According to DFT (r2SCAN), near-interface V_O, SiO2 on the polar faces of Al0.25Ga0.75N (4.7 Å from the N-face Al0.25Ga0.75N (000-1) interface (interface 2) into the amorphous SiO2, bonded to 2 Si) (remark: one site in one model; a metastable level in HSE06; its rebonding leaves an atom further out short of a bond; the same calculation in HSE06 missed its lab check) has a transition level above valence band of Al0.25Ga0.75N (+2/+1) of 1.61 eV and a transition level above valence band of Al0.25Ga0.75N (+1/0) of 0.20 eV.
At the hybrid DFT (HSE06) level, substitutional N on the O site near the interface of Al2O3 on Al0.25Ga0.75N(0001) (2.8 Å from the Ga-face Al0.25Ga0.75N (0001) interface (interface 1) into the amorphous Al2O3, bonded to 4 Al) (remark: one site in one model; the glass itself may hold the carrier; this method missed its lab check) shows a transition level above valence band of Al0.25Ga0.75N (+3/+2) of 0.65 eV, a transition level below conduction band of Al0.25Ga0.75N (+3/+2) of 3.07 eV, a transition level above valence band of amorphous Al2O3 (+3/+2) of 1.09 eV and a transition level below conduction band of amorphous Al2O3 (+3/+2) of 4.35 eV.
At the DFT (r2SCAN) level, an Al vacancy near the interface of Si3N4 on the polar faces of Al0.25Ga0.75N (5.8 Å into the Al0.25Ga0.75N from interface 1, the metal face, (0001), of Al0.25Ga0.75N against Si3N4, at a site bonded to 4 N) (remark: one site in one model; one charge is only metastable; a broken-symmetry spin state; the same calculation in HSE06 missed its lab check) shows a transition level above valence band of Al0.25Ga0.75N (+1/0) of -0.54 eV.